First-principles data

Crystal & Space group & Case & Functional & Remark & Result \\
\hline
Sr2Ca2Sb2Se & I4/mmm & on the lattice of Sr2Ca2Sb2S & BEEF-vdW & - & directional harmonic mean hole mass ⟨1/mh*⟩⁻¹ 0.370 m_e \\
KHBr2 & I4/mcm & +1.5% shear strain between [001] and [100] & rSCAN & - & directional harmonic mean hole mass ⟨1/mh*⟩⁻¹ 1.051 m_e; ΔE vs. the undeformed cell 0.110 meV atom⁻¹; shear stress τ 0.086 GPa \\
Cs2NbO3F & I4mm & on the lattice of Rb2NbO3F & BLYP & - & directional harmonic mean hole mass ⟨1/mh*⟩⁻¹ 1.678 m_e \\
K₄InBrCl₄ & Cm, no. 8 & +2.4% biaxial strain in the (001) plane & AM05 & - & directional harmonic mean hole mass ⟨1/mh*⟩⁻¹ 1.091 m_e \\
SnPb₅S₃Te₃ & Cm, no. 8 & - & PBEsol & doubtful: the gap is so narrow that the bands may be inverted & directional harmonic mean hole mass ⟨1/mh*⟩⁻¹ 0.152 m_e \\
K₅AgO₂Te & P4/mmm, no. 123 & - & PBEsol & - & directional harmonic mean hole mass ⟨1/mh*⟩⁻¹ 1.795 m_e; GH 11.28 GPa; Young's modulus (Voigt–Reuss–Hill average) 29.27 GPa; stiffness matrix element C11 43.98 GPa; stiffness matrix element C12 8.75 GPa \\
C2H4P4 & Cc & - & r2SCAN+D3(BJ)-ATM & - & directional harmonic mean hole mass ⟨1/mh*⟩⁻¹ 1.185 m_e \\
Cs₂NaScCl₆ double perovskite & - & -2% biaxial strain in the (001) plane & r2SCAN & doubtful & directional harmonic mean hole mass ⟨1/mh*⟩⁻¹ 1.625 m_e \\
LiVOsSn & F-43m & - & r2SCAN & - & directional harmonic mean hole mass ⟨1/mh*⟩⁻¹ 0.579 m_e; GH 59.56 GPa; Young's modulus (Voigt–Reuss–Hill average) 160.2 GPa; stiffness matrix element C11 236.3 GPa; stiffness matrix element C12 140.4 GPa \\
CH₄N₂Se & P2₁2₁2, no. 18 & - & N12 & doubtful & directional harmonic mean hole mass ⟨1/mh*⟩⁻¹ 1.703 m_e \\
Ti₂RuNiBi₂ & I4̄2d, no. 122 & +1.6% biaxial strain in the (001) plane, other dimensions held & r2SCAN+SOC & - & directional harmonic mean hole mass ⟨1/mh*⟩⁻¹ 0.693 m_e; ΔE vs. the undeformed cell 8.762 meV atom⁻¹; average in-plane stress (tensile positive) 4.367 GPa \\
Yb₂CN₂Cl₂ & C2/m, no. 12 & - & optB86b-vdW+U+SOC & 4f levels left out & directional harmonic mean hole mass ⟨1/mh*⟩⁻¹ 1.422 m_e \\
Mg2TiSiN4 & Pmc21 & - & vdW-DF-cx & doubtful & directional harmonic mean hole mass ⟨1/mh*⟩⁻¹ 1.216 m_e \\
AgAlSiTe₄ & I4̄, no. 82 & +1.6% uniaxial strain along [001] & LAK & doubtful: the k-points may have missed a band edge, or a crossing of bands & directional harmonic mean hole mass ⟨1/mh*⟩⁻¹ 0.399 m_e \\
C₂N₂S₃ & Pnma, no. 62 & at 6 GPa & optPBE-vdW & - & directional harmonic mean hole mass ⟨1/mh*⟩⁻¹ 1.817 m_e \\
K₂NbVS₄ & P6̄m2, no. 187 & - & LDA & doubtful: the gap is so narrow that the bands may be inverted & directional harmonic mean hole mass ⟨1/mh*⟩⁻¹ 0.615 m_e \\
MgNbRuAl & F4̄3m, no. 216 & - & vdW-DF & doubtful & directional harmonic mean hole mass ⟨1/mh*⟩⁻¹ 0.635 m_e \\
CaMgTi4O10 & Amm2 & +1% uniaxial strain along [001], other dimensions held & r2SCAN+D3(BJ) & - & directional harmonic mean hole mass ⟨1/mh*⟩⁻¹ 2.364 m_e; ΔE vs. the undeformed cell 0.542 meV atom⁻¹; tension-positive uniaxial stress 1.252 GPa \\
CsRb₃Cd₄O₂Te₄ & P1, no. 1 & - & PBEsol & - & directional harmonic mean hole mass ⟨1/mh*⟩⁻¹ 0.453 m_e \\
N & P6₃/mmc, no. 194 & +2% biaxial strain in the (0001) plane, other dimensions held & GLLB-SC & doubtful & directional harmonic mean hole mass ⟨1/mh*⟩⁻¹ 3.196 m_e \\
C18H12N4 & P-1 & at 1.5 GPa & SCC-DFTB+LJ (tight binding) & doubtful & directional harmonic mean hole mass ⟨1/mh*⟩⁻¹ 1.849 m_e \\
Ca₄SbBr₅ & C2/m, no. 12 & +3% uniaxial strain along [010] & PBEsol+D3(BJ) & - & directional harmonic mean hole mass ⟨1/mh*⟩⁻¹ 0.606 m_e \\
La₂TaNbO₈ & P2, no. 3 & +2.25% shear strain between [100] and [010] & r2SCAN & - & directional harmonic mean hole mass ⟨1/mh*⟩⁻¹ 1.953 m_e; ΔE vs. the undeformed cell 1.277 meV atom⁻¹; shear stress τ 1.317 GPa \\
Sr4TaNbO9 & P3c1 & - & r2SCAN & doubtful & directional harmonic mean hole mass ⟨1/mh*⟩⁻¹ 5.200 m_e \\
Cu₂CoI₄ & Fmm2, no. 42 & - & r2SCAN & - & directional harmonic mean hole mass ⟨1/mh*⟩⁻¹ 0.809 m_e; maximum spin magnetic moment on a single atom 2.395 Bohr magnetons \\
Al₃GaO₄ & C2, no. 5 & +2% biaxial strain in the (001) plane & MS2 & - & directional harmonic mean hole mass ⟨1/mh*⟩⁻¹ 1.226 m_e \\
hexagonal La₂O₃ & - & +1% uniaxial strain along [11-20] & WC & doubtful & directional harmonic mean hole mass ⟨1/mh*⟩⁻¹ 1.523 m_e \\
KNaTa₂O₆ & Amm2, no. 38 & - & WC & doubtful & directional harmonic mean hole mass ⟨1/mh*⟩⁻¹ 1.536 m_e \\
tetragonal CaTiO₃ & - & -0.75% uniaxial strain along [001] & PBEsol & doubtful & directional harmonic mean hole mass ⟨1/mh*⟩⁻¹ 1.957 m_e \\
Ga8P7Sb & I-42m & -1.6% biaxial strain in the (001) plane & PBEsol & - & directional harmonic mean hole mass ⟨1/mh*⟩⁻¹ 0.194 m_e; ΔE vs. the undeformed cell 4.804 meV atom⁻¹; average in-plane stress (tensile positive) -2.220 GPa \\
Cu₃TaS₃Te & R3m, no. 160 & +1% uniaxial strain along [1-100] & SCAN+rVV10 & - & directional harmonic mean hole mass ⟨1/mh*⟩⁻¹ 0.646 m_e \\
BiSbOS₂ & Cmc2₁, no. 36 & - & r2SCAN & - & directional harmonic mean hole mass ⟨1/mh*⟩⁻¹ 0.554 m_e \\